Calculated properties

With r2SCAN, we obtain for dinickel germanide (P63/mmc) ((0001)-plane biaxial strain: +1%) a strain normal to the (0001) plane of -0.654 %.
With HSE06, we obtain for Pb4Cd2Se5Te (P-3m1) (+1.5% biaxial strain in the (0001) plane) a strain normal to the (0001) plane of -1.460 %.
With r2SCAN+D3(BJ), we obtain for PtTe (R-3m) ((0001)-plane biaxial strain: +1.6%) a strain normal to the (0001) plane of -2.072 %.
Calculations on ordered In0.5Ga0.5N (R3m) ((0001)-plane biaxial strain: +2%) with r2SCAN yield a strain normal to the (0001) plane of -1.048 %.